Computed values

nickel monoaluminide (#221), (110) cleavage through a layer of substitutional Cu on Ni sites, Cu coverage 2.16 nm⁻², i.e. 1 per 4 surface primitive cells, neutral supercell, 2.02 Å interplanar spacing at the cut, both fracture faces terminated by Ni and Al by r²SCAN+rVV10 on r²SCAN geometries (remark: not checked against measurements) => change in the work of rigid separation from the pure host value, per copper atom -0.40 eV, critical stress σ_c for rigid cleavage, estimated at the r²SCAN peak-stress opening 28.5 GPa, peak traction change Δσ_max/σ_max,0 relative to the pure crystal (estimated at the r²SCAN peak opening) -1.7 %
iridium (#225), (111) cleavage through a layer of substitutional Cu on Ir sites, Cu areal density 3.91 nm⁻², i.e. 1 per 4 in-plane primitive cells, uncharged cell, interlayer spacing 2.22 Å at the cut by r²SCAN (remark: not checked against measurements) => change in the work of rigid separation from the pure host value, per copper atom -0.16 eV, critical cleavage stress σ_c for rigid separation 40.0 GPa, relative shift of the maximum traction from the pure-crystal value -5.8 %